Calculated properties

surface-bound SiBr2Cl2 on silicon-terminated tetragonal WSi2(112) by detailed balance with unit sticking on r2SCAN+rVV10//rev-vdW-DF2 (remark: the same calculation in rev-vdW-DF2 missed its lab check on binding energies) → log10 of the desorption rate constant in s⁻¹ (200 °C) 12.3, log10 of the desorption rate constant in s⁻¹ (300 °C) 13.0, log10 of the desorption rate constant in s⁻¹ (400 °C) 13.5